Cl substituting for O (next to 2 Ir and 1 Ru) in RuIrO4 (Cmmm) (1 in 16) was studied in mBEEF, where its electronic density of states near the Fermi level (within about 0.4 eV) equals 0.483 states/eV per atom.
Within GFN1-xTB (tight binding), an antimony substitutional on silicon (site 5 of 10) in Si5C (Cm) (dopant: Sb, 3.33%) is found to have an electronic density of states near the Fermi level (within about 0.4 eV) of 0.214 states/eV per atom.
A (1 1 0) slab of Ti2WNi (P4/mmm) (film 6.6 angstroms in thickness) was studied in LDA (remark: doubtful: it includes the strain energy of another functional's geometry), where its γ_surf equals 2.80 J/m2.
Within PBEsol, a (10-11) slab of Mo2Ru5 (R-3m) (film 9.3 angstroms in thickness) is found to have an electronic density of states near the Fermi level (within about 0.2 eV) of 1.299 states/eV per atom.
Neutral antisite scandium on the yttrium sublattice (site 2 of 3) in Y5Sc3As8 (R-3m) (32-atom cell, chemical potentials of the pure elements) was studied in PBEsol, where its formation enthalpy equals 0.29 eV.
Within MVS, the (101) surface of Ta2Nb2Ru (I4/mmm) (9.4 Å film) is found to have an electronic density of states near the Fermi level (within about 0.2 eV) of 0.660 states/eV per atom.
A bismuth substitutional on tellurium (next to 1 Hg, 1 Mg and 2 Zn) in Mg2HgZnTe4 (Pm) (substitution level 1/16) was studied in PBEsol, where its substitution energy E_sub equals 1.70 eV.
HfZrN2 (Pmmn) was studied in LDA, where its electronic density of states near the Fermi level (within about 0.4 eV) equals 0.254 states/eV per atom.
W2MoGe2Si4 (I4mm) was studied in SevenNet-l3i5 (machine-learned potential), where its lowest zone-center optical phonon frequency (negative if imaginary) equals 79.73 1/cm.
RuAlO4 (P21/c) was studied in r2SCAN+D3(BJ)-ATM, where its electronic density of states near the Fermi level (within about 0.4 eV) equals 0.253 states/eV per atom, its spin polarization P close to the Fermi level equals 31.67 % and its maximum local spin moment equals 1.629 μ_B.
Within r2SCAN, a neutral Se vacancy (site 2 of 4) in MgZn2Se2Te (P3m1) (48-atom cell, from the pure elements) is found to have a formation enthalpy of 4.01 eV.
A slab model of the (110) surface of NbCu2 (~10 Å thick ({100} of the parent cubic lattice), outermost Cu replaced by Co) was studied in PBEsol, where its electronic density of states near the Fermi level (within about 0.2 eV) equals 0.943 states/eV per atom.
A mercury substitutional on silver in BeAg2SnTe4 (I-42m) (substitution level 1/8) was studied in PBEsol, where its substitution energy E_sub equals -0.06 eV.
Within rSCAN, a neutral interstitial hydrogen atom in Ge7Si7C2 (Cm) (periodic cell with 32 atoms) (remark: doubtful: the moment doesn't fit the electron count, so bands are partly filled on this k-mesh) is found to have a computed energy gap between occupied and unoccupied states of 0.000 eV.
Within r2SCAN, a phosphorus substitutional on germanium in MgGeO3 ilmenite (substitution level 1/14) is found to have a unit cell dimension a of 4.948 Å, a lattice constant c of 13.76 Å, a doped-site bond distance d_avg, averaged over the 6 nearest neighbours of 1.743 Å and a change in average atomic volume of 0.325 %.
Within PBEsol, SbVO4 (Pbcn) is found to have an average volume per atom of 12.9 Å³ per atom.
A (1 1 0) slab of TaRuAu (I4mm) (film 11.7 angstroms in thickness) was studied in r2SCAN, where its mean nearest-neighbor separation equals 2.600 Å, its slab thickness between the outermost nuclei equals 9.681 Å and its minimum distance between any two atoms equals 2.461 Å.
YScVAsO8 (I-4m2) was studied in LDA+U, where its hole effective mass (harmonic mean over directions) equals 3.657 m_e.
Neutral antisite copper on the zinc sublattice (10-fold site) in Cu4Zn8Sn (C2/m) (26-atom cell, chemical potentials of the pure elements) was studied in r2SCAN, where its formation enthalpy equals -0.02 eV.
Within PET-OMat-S (machine-learned potential), Ti4SnC2Se (P-6m2) is found to have a ΔH_f of -0.92 eV per atom.
Within MVS, the (101) surface of Y3Rh2Ag (P4/mmm) (9.7 Å film) is found to have an electronic density of states near the Fermi level (within about 0.2 eV) of 0.753 states/eV per atom.
A cadmium substitutional on indium in InAlSb2 (R3m) (-1% equibiaxial strain in (0001) ∥ cubic {111}, replacing 1 in every 7) was studied in PBEsol, where its unit cell dimension a equals 4.440 Å, its lattice constant c equals 22.17 Å, its doped-site bond distance d_avg, averaged over the 4 nearest neighbours equals 2.755 Å and its change in average atomic volume equals 0.407 %.
A neutral native calcium interstitial in Ba2Ca2PBiO (I4mm) (35-atom cell, chemical potentials of the pure elements) was studied in PBEsol, where its formation enthalpy equals 1.92 eV.
In8Te2Se3S3 (Cm) was studied in MS1, where its computed minimum direct band gap equals 0.776 eV.